Simulation summary

Ba2Zr7O16 (space group R-3) / diffusion Monte Carlo on cohesion (with LDA's fixed nodes) / cohesive energy by diffusion Monte Carlo 7.31 eV per atom
ZnBeGe2N4 (space group Pc) / DD-r2SCANH with spin-orbit coupling / excess of the least direct gap over the band gap by DD-r2SCANH 0.00 eV
Mn2V3O8 (space group C2/m) / r2SCAN+U / bulk modulus 149 GPa
SbSiSe (space group C2/m) / r2SCAN+rVV10 / formation energy -0.16 eV per atom
KInF4 (space group Cmcm) / HSE06 / calculated least direct gap 6.77 eV
Ag6MgF12 (space group R-3) / r2SCAN / calculated band gap 0.00 eV
Ru3Al2Si(110) surface (space group Cmmm) / r2SCAN / surface energy 2.59 J/m²
Zr8N5 (space group P-4m2) / r2SCAN / shear modulus 86 GPa / Young's modulus 224 GPa
cementite-type Co3C(010) surface / r2SCAN / surface energy 2.34 J/m²
Ba2ScO4 (space group I4/mmm) / r2SCAN (remark: the magnetic order is undecided) / largest atomic moment 0.29 μB / magnetisation 0.10 T / size of the spin polarisation at Fermi level 100 % / lead of parallel spins over the best other order 5 meV per magnetic atom
CsMgI3 (space group P63/mmc) / r2SCAN+U / density 4.25 g/cm³ / energy above competing phases -8 meV/atom
C4H2O2SCl2 (space group C2/c) / r2SCAN+D4 / formation energy -0.19 eV per atom
W3Re (space group Fm-3m) / r2SCAN / volume 15.6 Å³ per atom
Hf2ZrO (space group Cc), (110) surface / r2SCAN / surface energy 2.09 J/m²
Hg3In2Se6 (space group R3) / r2SCAN+rVV10 / volume 28.8 Å³ per atom
zincblende ZnPo / HSE06 / calculated band gap 0.54 eV
Li2Sr3Sc2O5S2 (space group I4/mmm) / r2SCAN / shear modulus 50 GPa / Young's modulus 125 GPa
CdI2-type NiO2 / r2SCAN+U+rVV10 / shear modulus 54 GPa / Young's modulus 134 GPa
Ta2O5 (space group Pnma) / an optimally tuned hybrid (PBE-based, with a spin-orbit correction) / calculated excess of the least direct gap over the band gap, by the optimally tuned hybrid 0.00 eV
α-Sr2V2O7 (space group P-1) / r2SCAN+U (remark: not an altermagnet) / spin polarisation of a current along its best direction 0.00 % / largest altermagnetic splitting 0.00 eV / mean altermagnetic splitting 0.000 eV
ZrTaN3 (space group Ibca) / r2SCAN / volume 12.3 Å³ per atom
BaCdS2 (space group Pnma) / r2SCANh / calculated least direct gap 2.87 eV / density 4.77 g/cm³ / energy above competing phases 17 meV/atom
TiCrMn (space group Amm2), (011) surface / r2SCAN / surface energy 2.20 J/m²
AgInTeSe(110) surface (space group Cc) / r2SCAN+rVV10 / surface energy 0.42 J/m²